Calculated properties

Ru3CuAl6(010) surface (Amm2), d_slab = 8.7 Å | TM | density of states within about 0.2 eV of the Fermi energy: 0.419 states/eV per atom
Zr6MoAg(100) surface (C2/m), d_slab = 4.7 Å | hybrid DFT (HSE06) | density of states within about 0.2 eV of the Fermi energy: 0.788 states/eV per atom
Zr7TaCo2Ni2 (Cmm2) | MACE-MPA-0 (machine-learned potential) | isotropic aggregate V_S: 2.076 km/s | elastic-constant Debye temperature T_D: 265.8 K
HfIrGe(11-20) surface (P6_3mc), d_slab = 10.6 Å | DFT (r2SCAN) (remark: doubtful: the cells may differ in a second way, such as a distortion that only some of them made, so their differences needn't come from the stated change) | E_surf: 1.50 J m⁻²
SrRh2Ga2 (Cmme), Si_Ga center (4-fold site), 1 of 12 replaced | DFT (r2SCAN) | energy of substitution: -0.26 eV
Ca3Pt2In3(10-10) surface (P-62m), d_slab = 19.1 Å | DFT (r2SCAN) | E_surf: 0.92 J m⁻²
WAgCu (I4mm) | SevenNet-l3i5 (machine-learned potential) (remark: without LO-TO splitting) | maximum zone-center phonon frequency (no LO-TO splitting): 239 1/cm
Ir2In5 (C2/c) | DFT-PBEsol | softest optical mode frequency at q = 0 (negative if unstable): 50.46 1/cm
GaSBr (Pmn2_1), nanosheet, 1-layer | TASK | IP: 7.23 eV
Pb2RuBiO6(001) surface (P2_1/c), d_slab = 12.5 Å | hybrid DFT (HSE06) (remark: not the ground state) | avg. NN distance r_NN: 2.056 angstrom | slab thickness between the outermost nuclei: 11.71 angstrom | smallest interatomic separation: 1.798 angstrom
Mg2PdAu8 (C2/m) | PET-OMAD-S (machine-learned potential) | softest optical mode frequency at q = 0 (negative if unstable): 59.75 1/cm
BaSrPd2Zn2 (P-3m1) | optB88-vdW | density of states within about 0.4 eV of the Fermi energy: 0.413 states/eV per atom
Co4CuSe8(001) surface (F-43m), d_slab = 9.8 Å | DFT (r2SCAN) | density of states within about 0.2 eV of the Fermi energy: 0.599 states/eV per atom
ScCuSeS (Cm) | r²SCAN+D3(BJ)-ATM (remark: doubtful) | conduction-band effective mass: 0.71 m_e
Mg2FePd9 (P4/mmm), neutral Mg-on-Pd antisite (site 3 of 4), 48-atom cell | BEEF-vdW | density of states within about 0.4 eV of the Fermi energy: 0.812 states/eV per atom | spin polarisation near the Fermi level: -18.45 % | maximum local spin moment: 3.195 Bohr magnetons
VIr2Zn(110) surface (P4/mmm), d_slab = 3.9 Å | DFT (r2SCAN) | E_vac − E_F: 4.91 eV
Mo12Ir2PtAl (Pmm2) | DFT (LDA) | density of states within about 0.4 eV of the Fermi energy: 0.897 states/eV per atom
Si8Se3S (Cm) | BEEF-vdW (remark: doubtful: the gap is so narrow that the bands may be inverted) | hole conductivity effective mass (directional harmonic mean): 0.328 m_e
InAl2P2Sb (P3m1), (11-20) surface, 6.1 Å film | hybrid DFT (HSE06) | IP: 5.35 eV
potassium azide(11-20) surface (R-3m), d_slab = 4.1 Å | hybrid DFT (HSE06) | E_surf: 0.14 J m⁻²
Ti4RuAg(110) surface (P4/mmm), d_slab = 4.2 Å | HSEsol | theoretical E_g: 0.00 eV
SrSn2Se3 (P-3m1), neutral Sn vacancy, 24-atom cell | hybrid DFT (HSE06) | theoretical widest DOS gap near the Fermi level E_F: 0.552 eV | theoretical HOMO-LUMO gap: 0.472 eV
Pt3Ag(11-20) surface (R-3m), d_slab = 8.3 Å | PET-OMat-S (machine-learned potential) | E_surf: 1.68 J m⁻²
InAl2PSb2(11-20) surface (P3m1), d_slab = 4.3 Å | DFT-PBEsol | IP: 5.30 eV
Fe11Si(010) surface (Cmmm), d_slab = 11.8 Å | DFT-PBEsol | density of states within about 0.2 eV of the Fermi energy: 1.047 states/eV per atom | spin polarisation near the Fermi level: 0.03 % | maximum local spin moment: 2.440 Bohr magnetons
In3Ga3As4Sb2 (Pm) | hybrid DFT (HSE06) | theoretical HOMO-LUMO gap: 0.108 eV
CdZn7O8 (Pmm2), V_O× center (site 2 of 5), 32-atom supercell, referenced to the pure elements | hybrid DFT (HSE06) (remark: doubtful: it includes the strain energy of another functional's geometry) | E_form: 4.06 eV
CaLaYAg(110) surface (P4mm), d_slab = 10.2 Å | DFT (r2SCAN) | E_surf: 0.72 J m⁻²
Y2TeS(11-20) surface (P6_3/mmc), d_slab = 10.0 Å | vdW-DF2 | theoretical E_g: 0.00 eV
W3MoCr2 (P4/mmm) | MACE-MPA-0 (machine-learned potential) | mean atomic volume: 14.5 Å3/atom
RuCo4Al5 (P4/mmm) | DFT-PBEsol | elastic constant C33: 342.5 GPa | elastic constant C44: 143.7 GPa | Poisson's ratio (Voigt–Reuss–Hill average): 0.239 | longitudinal sound velocity v_l (polycrystalline): 7.364 km/s | isotropic aggregate V_S: 4.314 km/s | elastic-constant Debye temperature T_D: 627.7 K
Co3Si (Cmcm) | N12 | magnetic moment per atom: 0.68 μB/atom